{"formula": "amorphous SiO2 with 4.1 OH per 100 Å² of surface", "case": "reaction Mo(CO)6 → Mo(CO)5* + CO at a full inhibitor layer of (dimethylamino)trimethylsilane (bound by SiMe3(NMe2) + H* → SiC3H9* + C2H7N; 2.8 per nm²), in-plane cell area 1.45 nm²", "xc": "optB88-vdW//r²SCAN+rVV10", "remark": "not checked against measurements; one patch of a glass that a learned potential made; the slab has a lower form", "apparent barrier (transition state vs. separated reactants) [eV]": 1.37, "reaction barrier from the adsorbed state [eV]": 2.10, "transition-state destabilization by the inhibitor (positive if raised), inhibited minus uninhibited surface at their respective best sites [eV]": 1.23, "ΔE, separated reactants → adsorbed products [eV]": 0.90, "overall energy change of reaction from isolated reactants to isolated products [eV]": 0.91}